Calculated properties

According to a mean-field microkinetic model on RPBE//rev-vdW-DF2 (worse than guessing on published processes), thermal ALD of TaN on N-terminated ε-TaN(10-11) from TaI5, then NH3 (doses: 10 Pa for 2 s then 100 Pa for 10 s, with 5 s purges) (remark: this model missed its lab check; the model lacks some of a nitride's states, so a lack of growth may be false; no growth of TaN; that may be false, as this functional puts deposition too far uphill) has a net growth per cycle (GPC) of N at 100 °C of 0.00 atoms/nm² and a net growth per cycle (GPC) of Ta at 100 °C of 0.00 atoms/nm².
According to a mean-field microkinetic model on r2SCAN+rVV10//rev-vdW-DF2 (worse than guessing on published processes), thermal ALD of TiN on N/Ti-terminated TiN(100) from TiF4, then (CH3)3CNH2 (doses: 10 Pa for 2 s then 100 Pa for 10 s, with 5 s purges) (remark: this model missed its lab check; the model lacks some of a nitride's states, so a lack of growth may be false; no growth of TiN; that may be false, as this functional puts deposition too far uphill) has a net growth per cycle (GPC) of N at 400 °C of 0.00 atoms/nm² and a net growth per cycle (GPC) of Ti at 400 °C of 0.00 atoms/nm².